| Formula | Symmetry | System | Method | Remark | Result |
|---|---|---|---|---|---|
| PrCdPSe | P3m1 | - | r²SCAN+rVV10 | - | crystallographic density Dx 5.57 g/cm3; energy relative to the most stable decomposition products 43 meV atom⁻¹ |
| Li2Sc3Zr5N9 | Pm | - | r2SCAN | - | net magnetization 0.00 μB/atom |
| Zr3Nb2MnGe3 | Pmmn | - | r2SCAN | - | crystallographic density Dx 7.42 g/cm3; energy relative to the most stable decomposition products 55 meV atom⁻¹; cohesive energy 5.68 eV/atom; density of states at the Fermi level 0.40 per eV per atom |
| Cu2NiTe2 | P21/m | (001) surface | the study of adsorption in HSE06 (starting from r²SCAN's structures) | - | HSE06 adsorption energy of H 0.19 eV; CO adsorption energy (HSE06) -0.39 eV; difference in adsorption energy (H minus CO) at the HSE06 level 0.58 eV |
| TlSr2MoReTcO12 | C2/c | - | r2SCAN | - | computed band gap 0.37 eV |
| Ga9As8N | P1 | - | r2SCAN | - | incompressibility 78 GPa |
| Ca16HgTi15O48 | P-1 | - | r²SCANh | - | V/N 11.2 A^3/atom |
| KWO3 (10-10) surface | P63/mmc | another cut | r2SCAN | - | surface energy σ 0.76 J/m² |
| Ag8Ir8O27 | Pm | - | r2SCAN | - | net magnetization 0.00 μB/atom |
| Fe3Ru | Fm-3m | - | r2SCAN | - | largest site-resolved magnetic moment 2.91 Bohr magnetons; magnetization 2.17 T; absolute DOS spin polarization at EF 3 %; energy of the lowest non-ferromagnetic order relative to the ferromagnetic state 48 meV per magnetic atom |
| Si9O4N7 (001) surface | P21 | - | r2SCAN | may be polar | surface energy σ 1.62 J/m² |
| CdSc2Se4 | Fd-3m | - | r2SCAN | - | r2SCAN high-frequency relative permittivity 7.61 |
| Ti2Ta2Ni11Te (001) surface | I-4m2 | no spin | r2SCAN | - | work function φ 4.38 eV |
| NaScTiO4 | Pnma | element: Na, temperature: 600, vacancies: 2 | PET-MAD corrected by r²SCAN, by classical dynamics | an upper limit | log10 Na self-diffusivity (or upper limit) in MD simulations with a DFT-corrected force field at T = 600 K and 2% Na-site vacancy concentration -7.79 cm²/s; log Na-ion conductivity (or upper bound) at 600 K with 2% Na vacancies -3.21 log₁₀ of S/cm |
| Ag2ZnSnS4 | I-4 | - | r2SCAN | - | incompressibility 62 GPa |
| Ti2IrSn | I4/mmm | - | PBEsol | - | incompressibility 140 GPa |
| VFe3B4 | Pmm2 | - | r2SCAN | - | formation energy per atom -0.41 eV/atom |
| YNiGe | I41md | - | r2SCAN | - | computed band gap 0.00 eV |
| NbNiPt2 | I4/mmm | - | r²SCAN+rVV10 | - | net magnetization 0.00 μB/atom |
| Li7CuGa8Te16 (111) surface | P-4 | - | r2SCAN | - | surface energy σ 0.36 J/m² |
| Y3Ta7O22 | P321 | - | HSE06 | - | V/N 13.1 A^3/atom |
| MgIn3As3Te | C2/m | - | PBEsol | - | formation energy per atom -0.28 eV/atom |
| La6AuTe5 | P-3m1 | (01-14) surface | r2SCAN | on (01−14), next to Au and La | r2SCAN energy of H2 fragments coadsorbed on neighboring sites -0.64 eV |
| Bi2ZnCl4 | R-3c | - | r²SCAN+rVV10 | - | incompressibility 25 GPa |